## C diffusion along the Σ13 (320)[001] symmetric tilt grain boundary in fcc Cu
r²SCAN results
remark: this method missed its lab check
segregation energy from its most stable site in bulk Cu (negative if bound): -0.70 eV